Simulation summary

PBEsol run on Si5C in Cmc2_1, orthorhombic, N atom occupying a C lattice site (N_C), 1 in 6 finished: substitution energy = -1.51 eV
PBEsol run on Ba2CuO3 in Immm, orthorhombic, Sc atom occupying a Cu lattice site (Sc_Cu), 1 in 5 (remark: doubtful: a missing or small moment may come from starting with too little spin, or none) finished: substitution energy = -4.39 eV
BEEF-vdW run on hcp Co in P6_3/mmc, hexagonal, Ta substitutional (Ta_Co), 1 in 36 (remark: doubtful: it includes the strain energy of another functional's geometry) finished: substitution energy = 0.08 eV
LDA run on NiCuGa4 in Fmmm, Zn substituting for Ni, 1 in 4 (remark: doubtful: it includes the strain energy of another functional's geometry) finished: substitution energy = 1.19 eV
HSE06 run on In2AlP3 in Pm, monoclinic, Si atom occupying an Al lattice site (Si_Al) (site 2 of 2), 1 in 4 (remark: doubtful: it includes the strain energy of another functional's geometry) finished: substitution energy = 2.26 eV
PBEsol run on Sc2TiB6 in P-31m, trigonal, Hf atom occupying a Sc lattice site (Hf_Sc), 1 in 12 finished: substitution energy = -0.65 eV
r²SCAN+SOC run on NbRh in P2/m, monoclinic, Ti atom occupying a Nb lattice site (Ti_Nb) (site 1 of 2), 1 in 12 (remark: doubtful: it includes the strain energy of another functional's geometry) finished: substitution energy = -0.79 eV
HSE06+D3(BJ) run on Hf4Se7Te in P3m1, As substituting for Se (site 6 of 7), 1 in 21 (remark: doubtful: it includes the strain energy of another functional's geometry) finished: substitution energy = 2.43 eV